Compound & Symmetry & Case & Theory & Remark & ΔE$_{sub}$ [eV] \\
\hline
MoGa$_{5}$ & #15 & Zn at the Ga position (ZnGa) (10-fold site), substituted fraction x = 1/30 & optPBE-vdW & doubtful: it includes the strain energy of another functional's geometry & -0.10 \\